vacuum-separated ZrO2 (110) slab containing 8 cation planes and constructed from the non-centrosymmetric orthorhombic structure (space group Pca2_1), polar axis along c, 3 O per surface replaced by 2 F each, per 37 Å² cell; PBEsol on r²SCAN+rVV10 geometries (remark: not checked against measurements; it may have no barrier to the lower form; only metastable); specific surface energy (mean of both faces, relative to the crystal and free HF and H2O at 0 K) -0.77 J m⁻²; E_form referenced to monoclinic P21/c bulk and free molecular HF and H2O at 0 K -170.7 meV per cation; E_sub per substitution of 2 F for one O on the pristine slab, using HF and producing H2O (negative when energetically favoured) -1.775 eV; magnitude of the vacuum-level step across the film 0.12 eV
m-HfO2 (100) slab in vacuum (P21/c, 6 cation layers), -3% equibiaxial strain, adsorbate-free; r²SCAN on r²SCAN+rVV10 geometries (remark: not checked against measurements); specific surface energy (mean of both faces, relative to the equally strained crystal) 2.05 J m⁻²; energy with respect to strain-free monoclinic bulk (P21/c) 641.8 meV per cation; energy of the corresponding bulk at the same strain with respect to unstrained monoclinic (P21/c) bulk 94.8 meV per cation; magnitude of the vacuum-level step across the film 0.00 eV
free-standing Hf0.5Zr0.5O2 slab (parent phase: tetragonal P42/nmc, orientation: (112), cation layers: 3), Miller indices refer to a 3.6 × 3.6 × 5.2 Å cell, alternating Hf and Zr planes, clean surfaces, symmetry-constrained; one-shot HSE06 on r²SCAN+rVV10 orbitals and geometries (remark: not checked against measurements; keeps its phase only while its symmetry is held); specific surface energy (mean of both faces) 1.75 J m⁻²; energy with respect to the bulk monoclinic (P21/c) phase 1463.8 meV per cation
isolated slab of 4 cation layers cleaved from bulk rutile TiO2 (P42/mnm) along the (110) plane, 2×1 cell, with 2 × (O replaced by 2 F) on each face per 38 Å² cell; LDA on r²SCAN+rVV10 geometries (remark: not checked against measurements); specific surface energy (mean of both faces, relative to the crystal and free HF and H2O at 0 K) -0.43 J m⁻²; E_sub per substitution of 2 F for one O on the pristine slab, using HF and producing H2O (negative when energetically favoured) -1.437 eV; magnitude of the vacuum-level step across the film 0.00 eV